Computed values

According to r2SCAN+rVV10 and r2SCAN, orthorhombic YbRbBr3 (#62) has a strongest infrared line of 152 cm-1, a strongest infrared line's intensity of 61.9 km/mol, a total infrared intensity of 336 km/mol and a highest polar longitudinal frequency of 177 cm-1.

According to r2SCAN, tetragonal HfBaN2 (#129) has a strongest infrared line of 398 cm-1, a strongest infrared line's intensity of 3386 km/mol, a total infrared intensity of 5919 km/mol and a highest polar longitudinal frequency of 748 cm-1.

At the r2SCAN and HSE06 level, β-Gd2B4O9 shows a strongest infrared line of 936 cm-1, a strongest infrared line's intensity of 1396 km/mol, a total infrared intensity of 14363 km/mol and a highest polar longitudinal frequency of 1430 cm-1.

According to r2SCAN, trigonal InYTeO6 (#163) has a strongest infrared line of 497 cm-1, a strongest infrared line's intensity of 1701 km/mol, a total infrared intensity of 6731 km/mol and a highest polar longitudinal frequency of 726 cm-1.

According to r2SCAN, triclinic LiHC2O2 (#2) has a strongest infrared line of 1585 cm-1, a strongest infrared line's intensity of 848 km/mol, a total infrared intensity of 2453 km/mol and a highest polar longitudinal frequency of 3177 cm-1.

According to r2SCAN, monoclinic HfBaGe2O7 (#5) has a strongest infrared line of 709 cm-1, a strongest infrared line's intensity of 1739 km/mol, a total infrared intensity of 8995 km/mol and a highest polar longitudinal frequency of 872 cm-1.

According to r2SCAN, cubic Pb2K2O3 (#199) has a strongest infrared line of 435 cm-1, a strongest infrared line's intensity of 2866 km/mol, a total infrared intensity of 5129 km/mol and a highest polar longitudinal frequency of 619 cm-1.

According to r2SCAN and HSE06, triclinic BaCuS2O8 (#2) has a strongest infrared line of 1048 cm-1, a strongest infrared line's intensity of 2214 km/mol, a total infrared intensity of 7487 km/mol and a highest polar longitudinal frequency of 1233 cm-1.

According to r2SCAN+U+rVV10 and HSE06, Co(HSeO3)2·2H2O (P21/c) has a strongest infrared line of 3184 cm-1, a strongest infrared line's intensity of 4050 km/mol, a total infrared intensity of 17254 km/mol and a highest polar longitudinal frequency of 3549 cm-1.

According to r2SCAN+rVV10 and r2SCAN, KSbSe2 (P-1) has a strongest infrared line of 84 cm-1, a strongest infrared line's intensity of 184 km/mol, a total infrared intensity of 831 km/mol and a highest polar longitudinal frequency of 237 cm-1.

According to r2SCAN+rVV10 and r2SCAN, orthorhombic AgLaBaTe2Se (#63) has a strongest infrared line of 114 cm-1, a strongest infrared line's intensity of 251 km/mol, a total infrared intensity of 1053 km/mol and a highest polar longitudinal frequency of 179 cm-1.

At the r2SCAN+rVV10 and r2SCAN level, stibnite antimony trisulfide (#62) shows a strongest infrared line of 111 cm-1, a strongest infrared line's intensity of 1521 km/mol, a total infrared intensity of 3951 km/mol and a highest polar longitudinal frequency of 345 cm-1.

According to r2SCAN, hexagonal Ba3BO3As (#194) has a strongest infrared line of 1197 cm-1, a strongest infrared line's intensity of 3608 km/mol, a total infrared intensity of 5905 km/mol and a highest polar longitudinal frequency of 1240 cm-1.

According to r2SCAN, triclinic CsH3P2O7·H2O (#2) has a strongest infrared line of 2426 cm-1, a strongest infrared line's intensity of 5062 km/mol, a total infrared intensity of 21157 km/mol and a highest polar longitudinal frequency of 3738 cm-1.

According to r2SCAN, LiGaCl4 (P21/c) has a strongest infrared line of 225 cm-1, a strongest infrared line's intensity of 230 km/mol, a total infrared intensity of 1143 km/mol and a highest polar longitudinal frequency of 417 cm-1.

At the r2SCAN+rVV10 and r2SCAN level, trigonal Bi2Ca2Ba (#164) shows a strongest infrared line of 159 cm-1, a strongest infrared line's intensity of 398 km/mol, a total infrared intensity of 799 km/mol and a highest polar longitudinal frequency of 180 cm-1.